First-principles data

With r2SCAN on HSE06 geometries, we obtain for the carbon-carbon pair (CO–CO) in corundum (aluminum oxide) (charge 0, spin 1, about C1 symmetry, nucleus: O with 4 Al at 1.83 to 2.06 Å, 3.48 Å from the atom with the most spin) (remark: in a test radical the isotropic part was over 25% off the all-electron value) a ¹⁷O Fermi contact term of -10.1 MHz and a uniaxial hyperfine constant b of the oxygen-17 nucleus (A∥ = a + 2b) of -1.97 MHz.
Calculations on a substitutional mercury impurity at the hafnium site (HgHf) in m-hafnia (charge -1, spin 1/2, about C1 symmetry, nucleus: O with 3 Hf at 2.13 to 2.20 Å and 1 Hg at 2.36 Å, 2.66 Å from the atom with the most spin) with PBEsol on HSE06 geometries yield a ¹⁷O Fermi contact term of -14.2 MHz, a uniaxial hyperfine constant b of the oxygen-17 nucleus (A∥ = a + 2b) of -14.1 MHz, a nuclear quadrupole coupling constant of ¹⁷O of -2.08 MHz and an atomic spin population (Voronoi partitioning) of 0.090 electrons.
Calculations on the carbon-carbon pair (CO–CO) in m-zirconium dioxide (charge -1, spin 1/2, on the O site with 4 Zr at a mean 2.21 Å and the O site with 3 Zr at a mean 2.09 Å, about C1 symmetry, nucleus: O with 3 Zr at 2.03 to 2.16 Å, 2.99 Å from the atom with the most spin) with PBEsol on HSE06 geometries (remark: this charge is never the stable one) yield a ¹⁷O Fermi contact term of -2.68 MHz, a uniaxial hyperfine constant b of the oxygen-17 nucleus (A∥ = a + 2b) of -3.34 MHz, a nuclear quadrupole coupling constant of ¹⁷O of -0.40 MHz and an atomic spin population (Voronoi partitioning) of 0.029 electrons.
Calculations on the tungsten-fluorine pair (WHf–FO) in ordered Hf0.5Zr0.5O2 (Pc) (polar orthorhombic phase, Hf and Zr in alternate (001) planes, charge +1, spin 1, on the O site with 2 Hf and 1 Zr at a mean 2.11 Å, about C1 symmetry, nucleus: O with 1 W at 2.07 Å, 2 Zr at 2.15 to 2.28 Å and 1 Hf at 2.23 Å, 2.07 Å from the atom with the most spin) with HSE06 yield a ¹⁷O Fermi contact term of 1.19 MHz, a uniaxial hyperfine constant b of the oxygen-17 nucleus (A∥ = a + 2b) of 2.17 MHz, an atomic spin population (Voronoi partitioning) of 0.065 electrons and a p-projected spin magnetization within the atom's PAW sphere of 0.017 electrons.